Computed values

HSE06 on r2SCAN geometries run on amorphous ternary oxide containing indium and zinc in a mole ratio of 1 to 5, Zn atom (bonded to 4 O; 3.64 Å from the defect) at an O vacancy holding one H (charge +1; as H on metal; the missing O was bonded to 1 In and 4 Zn; nearest metals Zn at 1.8 Å, Zn at 2.2 Å, In at 2.2 Å, Zn at 2.6 Å and Zn at 2.7 Å) (remark: such values missed their lab check; a learned potential made the glass) finished: ⁶⁷Zn NMR quadrupolar coupling parameter C_Q = -16.5 MHz
scalar-relativistic MP2 run on free pair of neutral calcium and strontium atoms, lowest electronic state found, classical scattering by the repulsive part of the potential, by centre-of-mass energy (remark: not checked against measurements) finished: σ_MT(E = 100 eV) = 4.49 Å², σ_MT(E = 300 eV) = 2.58 Å², σ_MT(E = 1000 eV) = 1.26 Å²